DFT results

[r²SCAN] tetragonal MgAg₂Sb (P4/mmm, tetragonal): incompressibility = 74 GPa
[r²SCAN] Ni₃Pb₂Se₂ shandite: incompressibility = 66 GPa
[r2SCAN+rVV10] triclinic C₉H₁₄N₄O (P1̄, triclinic): incompressibility = 14 GPa
[r²SCAN] tetragonal TbAu₂Si₂ (I4/mmm, tetragonal): incompressibility = 128 GPa
[r2SCAN+rVV10] triclinic C₁₄H₉IN₂ (P1̄, triclinic): incompressibility = 13 GPa
[r2SCAN+rVV10] orthorhombic Ag₂CdSnTe₂Se₂ (Fmm2, orthorhombic): incompressibility = 47 GPa
[r²SCAN] hexagonal Pt₂HfIn (P6₃/mmc, hexagonal): incompressibility = 184 GPa
[r²SCAN] rhombohedral Ir₃S₈ (R3̄, rhombohedral): incompressibility = 124 GPa